Calculated properties

PBEsol predicts that rhombohedral LiBiSn2O6 in R3, no. 146 (at 8 GPa) has a volume of 11.9 Å3/atom. MACE-MPA-0 (machine-learned potential) predicts that In3AlO6 in R3 (-1.2% biaxial strain in the (0001) plane) has a volume of 11.7 Å3/atom. PBE predicts that hexagonal ZrMoN2 in P-6m2, no. 187 (-1% uniaxial strain along [1-100]) has a volume of 11.0 Å3/atom. SCAN predicts that cubic NbTi in Pm-3m, no. 221 has a volume of 17.2 Å3/atom.